First-principles data

formula  symmetry  method  remark  net moment [μB/atom]
Ru7RhB16  Imm2  DFT (r2SCAN)  -  0.00
Bi2O2(TeO3)  Aem2  r²SCAN+rVV10  -  0.00
Pt₉Ge₂As₆  Fm3̄m  r²SCAN+rVV10  -  0.00
CdTeI₆  R3  r²SCAN+rVV10  -  0.00
MnSb₂SiO₆  P1̄  r²SCAN+U  -  0.00
Re₅TiN₃  P6₃mc  DFT (r2SCAN)  -  0.00
HgHf₂Mg₂B₇  P3̄m1  DFT (r2SCAN)  -  0.00
MoCrO₄  P4̄2₁m  r²SCAN+U  -  0.67
Mg11InSe8S4  P1  HSEsol  -  0.00
Ir₂Co  R3̄m  DFT (r2SCAN)  the magnetic order is undecided  0.71
GaRe₂Ge₂  I4/mmm  optB86b-vdW  -  0.00
Ti₃Sr₄GeO₁₂  P4/mmm  DFT (r2SCAN)  -  0.00
Ga₂Cd₂Ti₇B₈  Pmn2₁  DFT (r2SCAN)  -  0.00
NbAg₆P₅N₁₂  Pc  r²SCANh  -  0.00
CrSb₂O₁₄S₂  R3̄  DFT (r2SCAN)  -  0.00
W₂Te₃  C2/m  rev-vdW-DF2  -  0.00